Computed values

Calculations on Mg4Nb2O9 (space group P21/c) with HSE06 yield a calculated minimum direct band gap of 5.14 eV, a calculated electronic band gap E<sub>g</sub> with SOC included of 5.10 eV, a density of 4.51 g/cm^3 and a formation energy ΔE<sub>cp</sub> relative to the most competing phases of 80 meV/atom.
With r²SCAN+rVV10, we obtain for the (101) facet of POBr<sub>3</sub> (phosphorus oxybromide) (space group Pnma) a specific surface energy of 0.13 J m⁻².
With HSE06, we obtain for SrCaLaBiO<sub>6</sub> (space group P2<sub>1</sub>) a mean atomic volume of 14.8 Å^3/atom.
With r²SCAN, we obtain for Sc<sub>3</sub>SiS<sub>2</sub> (space group Immm) an enthalpy of formation of -1.71 eV atom⁻¹.